crystal  space group  case  theory  remark  result
hydroxylated monoclinic ZrO2(-111), with 4.5 bridging OH per nm²  -  Xe atom (no bond to the surface) of reacted XeF2 (split into Xe (with no bond to the surface) and 2 × F (on Zr)), coverage 0.75 per nm²  PBEsol ΔSCF on r2SCAN+rVV10 geometries  not checked against measurements; other products may be lower  E_B(Xe 3d5/2) − E_B(Xe 3d5/2 of Xe bonded to 2 F in gas-phase XeF2) -4.36 eV
dissociative ionization of gaseous WO2I into WO2 + I⁺ + 2 e⁻ by electron impact  -  -  PBE0-D3(BJ)//ωB97X-D3(BJ)  not checked against measurements; includes a large, rough spin-orbit shift  thermodynamic energy threshold E_thr at 0 K 13.89 eV
N2H4* + I* -> NH2NH* + HI* on Mo (321)  -  -  harmonic transition-state theory on r2SCAN+rVV10//rev-vdW-DF2  the same calculation in rev-vdW-DF2 missed its lab check on barriers  lg(k_f/s⁻¹) at 200 °C, site-normalised, unit coverages -6.3; lg(k_f/s⁻¹) at 300 °C, site-normalised, unit coverages -2.9; lg(k_f/s⁻¹) at 400 °C, site-normalised, unit coverages -0.5; log₁₀(k_−1/s⁻¹), reverse step, per site with θ = 1 for each reacting adsorbate, T = 300 °C 9.2
gaseous ZnMe(OiPr)  -  name: isopropoxo(methyl)zinc  PBE0-D3(BJ)//ωB97X-D3(BJ)  not checked against measurements  first vertical ionization energy 9.05 eV; AIE 8.65 eV
unsupported 8-cation-layer (110) slab cleaved from ferroelectric o-HfO2 (Pca21)  -  polar c axis, 3 NH substituting for O per face in a 36 Å² surface cell  one-shot HSE06 on r2SCAN+rVV10 orbitals and geometries  not checked against measurements; sensitive to the arrangement of H; the k-mesh can miss a band edge  EA (bulk band edge, mean of both faces) 0.64 eV
ZrTiAs  I4/mmm, tetragonal  geometry optimized at the r²SCAN level  LAK  -  specific Sharvin conductance, (001) plane 0.188 ×10¹⁵ S/m²; specific Sharvin conductance, (100) plane 0.528 ×10¹⁵ S/m²; specific Sharvin conductance, (110) plane 0.467 ×10¹⁵ S/m²; specific Sharvin conductance, (101) plane 0.515 ×10¹⁵ S/m²; specific Sharvin conductance, (111) plane 0.463 ×10¹⁵ S/m²
SiMe4 adsorbed on a free monolayer of h-BN  -  0.74 intact molecules per nm²  r2SCAN+rVV10  not checked against measurements  binding energy to the surface (negative if bound) -0.31 eV
Al at the Σ9 (221)[1-10] symmetric tilt grain boundary in fcc Rh  -  one solute atom per 0.87 nm²  DFT (r2SCAN)  only its sign was checked against measurements; the host has moments that may be an artifact  Rice-Wang change in work of separation per solute atom, solute at its most stable site on either fracture surface (negative if embrittling) -0.29 eV; ΔW_sep per unit area with the solute on its preferred fracture surface, at the most stable site -0.05 J/m^2
adsorbed Mo monomer on Cu(111) stretched biaxially by 3%  -  -  r2SCAN+rVV10  not checked against measurements  lowest-barrier direction's hop activation energy 0.025 eV
amorphous Si28B24N54C8H10 cell representing SiBCN with 8 at.% H  -  one CO molecule, site: bottleneck of one cell, ring atoms: 4 Si, 4 B, 2 C, 6 N, center to nearest atom of undisturbed glass: 1.84 Å, closest contact: O–H 1.88 Å  transition-state theory on r2SCAN+rVV10  not checked against measurements; the glass is a bond-switching model; may hold only below about 10^4 Pa; for the intact gas, which may also react with the glass; uncertain by an order of magnitude or more; a real film may be far more permeable  log₁₀[P/(mol m⁻¹ s⁻¹ Pa⁻¹)] (that cell, dilute gas, 25 °C) -31.6
freestanding Hf0.5Zr0.5O2 membrane with (-101) faces and 8 cation layers, derived from the monoclinic P21/c polymorph  -  cations ordered in alternating Hf and Zr planes, 1 HCl per surface, in-plane cell area 35 Å²  r2SCAN+rVV10  not checked against measurements  vertical distance from cation layer 1 to cation layer 2, counted from the surface and averaged over the upper and lower faces 1.871 Å; vertical distance from cation layer 2 to cation layer 3, counted from the surface and averaged over the upper and lower faces 2.039 Å; vertical distance from cation layer 3 to cation layer 4, counted from the surface and averaged over the upper and lower faces 1.986 Å; vertical distance from cation layer 4 to cation layer 5, counted from the surface and averaged over the upper and lower faces 1.972 Å
gaseous WOCl2  -  name: dichlorooxotungsten  ωB97M-V//ωB97X-D3(BJ)  the singlet is spin-contaminated, so the true gap may differ much; a ground state's spin is unsure  electronic energy difference (singlet minus triplet) 0.02 eV